DFT results

compound; symmetry; case; functional; remark; result; measured
SiC; Imm2; +3% biaxial strain in the (001) plane, other dimensions held; GFN1-xTB (tight binding); -; calculated direct gap E_g,dir 1.979 eV; unstrained SiC (3C, F-43m): smallest direct gap = 5.8 eV (X5v-X1c critical point transition, assigned with band calculation, reflectivity)
Mg4Mn4Si3Ge; I4mm; +1.5% uniaxial strain along [110]; DFT-PBEsol; not the ground state; lowest zone-center optical phonon frequency (negative if imaginary) 111.1 cm⁻¹; -